formula, space group, theory, result
NaLaP₄O₁₂, #14, r2SCAN meta-GGA, average atomic basin volume of sodium from Bader analysis 9.2 Å^3; average atomic basin volume of lanthanum from Bader analysis 18.1 Å^3; average atomic basin volume of phosphorus from Bader analysis 2.8 Å^3; average atomic basin volume of oxygen from Bader analysis 16.4 Å^3
SrCrN3, P21/m, r2SCAN meta-GGA, average atomic basin volume of strontium from Bader analysis 17.5 Å^3; average atomic basin volume of chromium from Bader analysis 9.0 Å^3; average atomic basin volume of nitrogen from Bader analysis 14.0 Å^3
C₄H₁₆I₄N₂O₂Pb, #14, r2SCAN+rVV10, average atomic basin volume of nitrogen from Bader analysis 12.9 Å^3; average atomic basin volume of hydrogen from Bader analysis 4.8 Å^3; average atomic basin volume of lead from Bader analysis 26.5 Å^3; average atomic basin volume of carbon from Bader analysis 7.8 Å^3; average atomic basin volume of oxygen from Bader analysis 16.5 Å^3; average atomic basin volume of iodine from Bader analysis 50.7 Å^3
In₃SnBi₄, #12, r2SCAN+rVV10, average atomic basin volume of indium from Bader analysis 26.2 Å^3; average atomic basin volume of tin from Bader analysis 29.7 Å^3; average atomic basin volume of bismuth from Bader analysis 33.1 Å^3
LaFeRhP₂, #119, r2SCAN meta-GGA, average atomic basin volume of lanthanum from Bader analysis 21.4 Å^3; average atomic basin volume of iron from Bader analysis 11.4 Å^3; average atomic basin volume of rhodium from Bader analysis 16.7 Å^3; average atomic basin volume of phosphorus from Bader analysis 18.6 Å^3
Ca3PtGa3Ge2, P-62m, r2SCAN meta-GGA, average atomic basin volume of calcium from Bader analysis 13.4 Å^3; average atomic basin volume of platinum from Bader analysis 27.4 Å^3; average atomic basin volume of gallium from Bader analysis 18.7 Å^3; average atomic basin volume of germanium from Bader analysis 28.8 Å^3
CH₃I, #62, r2SCAN+rVV10, average atomic basin volume of carbon from Bader analysis 12.0 Å^3; average atomic basin volume of hydrogen from Bader analysis 6.5 Å^3; average atomic basin volume of iodine from Bader analysis 43.6 Å^3
orthorhombic LaFeO₃, -, r2SCAN+U, average atomic basin volume of lanthanum from Bader analysis 17.5 Å^3; average atomic basin volume of iron from Bader analysis 7.3 Å^3; average atomic basin volume of oxygen from Bader analysis 12.1 Å^3
RbPu₃I₈, #166, r2SCAN+rVV10, average atomic basin volume of rubidium from Bader analysis 27.5 Å^3; average atomic basin volume of plutonium from Bader analysis 25.4 Å^3; average atomic basin volume of iodine from Bader analysis 53.2 Å^3
Y₆Ga₂Al, #189, r2SCAN meta-GGA, average atomic basin volume of yttrium from Bader analysis 20.8 Å^3; average atomic basin volume of gallium from Bader analysis 39.4 Å^3; average atomic basin volume of aluminum from Bader analysis 40.7 Å^3
Li2As, P-62c, r2SCAN meta-GGA, average atomic basin volume of lithium from Bader analysis 3.7 Å^3; average atomic basin volume of arsenic from Bader analysis 39.3 Å^3
Ag₅In₂, #66, r2SCAN meta-GGA, average atomic basin volume of silver from Bader analysis 18.7 Å^3; average atomic basin volume of indium from Bader analysis 20.3 Å^3
NaTlB₂Cl₈, #148, r2SCAN+rVV10, average atomic basin volume of sodium from Bader analysis 9.6 Å^3; average atomic basin volume of thallium from Bader analysis 29.5 Å^3; average atomic basin volume of boron from Bader analysis 2.5 Å^3; average atomic basin volume of chlorine from Bader analysis 29.0 Å^3
Lu₅Ir₃, #193, r2SCAN meta-GGA, average atomic basin volume of lutetium from Bader analysis 15.8 Å^3; average atomic basin volume of iridium from Bader analysis 31.2 Å^3
BaSn₂S₄, #62, r2SCAN+rVV10, average atomic basin volume of barium from Bader analysis 28.7 Å^3; average atomic basin volume of tin from Bader analysis 21.4 Å^3; average atomic basin volume of sulfur from Bader analysis 36.4 Å^3
Ni₁₅PdGe₄, #123, r2SCAN meta-GGA, average atomic basin volume of nickel from Bader analysis 10.6 Å^3; average atomic basin volume of palladium from Bader analysis 14.4 Å^3; average atomic basin volume of germanium from Bader analysis 12.4 Å^3
C₁₄H₂₀O₅, #4, r2SCAN+rVV10, average atomic basin volume of carbon from Bader analysis 8.7 Å^3; average atomic basin volume of hydrogen from Bader analysis 5.6 Å^3; average atomic basin volume of oxygen from Bader analysis 14.3 Å^3
Ba₁₀YBi₉O₃₀, #2, r2SCAN meta-GGA, average atomic basin volume of barium from Bader analysis 23.8 Å^3; average atomic basin volume of yttrium from Bader analysis 12.2 Å^3; average atomic basin volume of bismuth from Bader analysis 14.2 Å^3; average atomic basin volume of oxygen from Bader analysis 14.8 Å^3
RaPb(BO₃)₂, #148, r2SCAN meta-GGA, average atomic basin volume of radium from Bader analysis 28.7 Å^3; average atomic basin volume of lead from Bader analysis 13.6 Å^3; average atomic basin volume of boron from Bader analysis 1.7 Å^3; average atomic basin volume of oxygen from Bader analysis 16.1 Å^3
ScTiPd₄, #63, r2SCAN meta-GGA, average atomic basin volume of scandium from Bader analysis 10.1 Å^3; average atomic basin volume of titanium from Bader analysis 10.1 Å^3; average atomic basin volume of palladium from Bader analysis 18.6 Å^3
FeRh₁₄Zn, #38, r2SCAN meta-GGA, average atomic basin volume of iron from Bader analysis 10.2 Å^3; average atomic basin volume of rhodium from Bader analysis 14.1 Å^3; average atomic basin volume of zinc from Bader analysis 10.5 Å^3
SrLaPd₄Sn₂, #187, r2SCAN meta-GGA, average atomic basin volume of strontium from Bader analysis 19.9 Å^3; average atomic basin volume of lanthanum from Bader analysis 22.3 Å^3; average atomic basin volume of palladium from Bader analysis 23.1 Å^3; average atomic basin volume of tin from Bader analysis 25.1 Å^3
Na2SrCdAs2, Pmc21, r2SCAN+rVV10, average atomic basin volume of sodium from Bader analysis 10.5 Å^3; average atomic basin volume of strontium from Bader analysis 19.7 Å^3; average atomic basin volume of cadmium from Bader analysis 23.9 Å^3; average atomic basin volume of arsenic from Bader analysis 41.6 Å^3
CuFeAsO₆, #15, r2SCAN+U, average atomic basin volume of copper from Bader analysis 9.4 Å^3; average atomic basin volume of iron from Bader analysis 6.2 Å^3; average atomic basin volume of arsenic from Bader analysis 5.7 Å^3; average atomic basin volume of oxygen from Bader analysis 11.3 Å^3